Chromium on the germanium site in zinc-blende GeSi (F-43m) was studied in r2SCAN with HSE06 band edges (remark: less sure for a partly filled d or f shell; this method missed its lab check), where its (−/0) defect level above the top of the valence band equals 0.77 eV and its (−/0) defect level below the bottom of the conduction band equals 0.32 eV. F in fcc Cu at the Σ = 11 symmetric tilt boundary, GB plane (113), rotation axis [1-10] (one solute atom per 0.85 nm²) was studied in RPBE (remark: only its sign in r2SCAN was checked against measurements), where its solute-induced change in the work of separation per solute atom in the Rice-Wang model, solute staying where cleavage leaves it (negative = embrittling) equals -1.56 eV.